compound & case & functional & remark & Si 2p3/2 BE (vs. E$_{vac}$ of the adsorbate-free surface, one-point calibration to experiment) [eV] & Si 2p3/2 CLS relative to the substrate component [eV] & ΔBE_initial(Si 2p3/2) vs. substrate peak [eV] & final-state relaxation term in BE(Si 2p3/2) − BE(substrate Si 2p3/2) [eV] \\
\hline
Si(100)-(2×1), with one F on each dimer atom & surface Si atom (bonded to F and 2 Si, and to C of the adsorbate; 1.4 Å below the adsorbate-free surface's top heavy atom; one of 2 alike) beside reacted C2H4 (inserted into a surface Si-Si bond), coverage 0.85 per nm² & r2SCAN ΔSCF on r2SCAN+rVV10 geometries & other products may be lower & 106.85 & 1.30 & 0.62 & 0.68 \\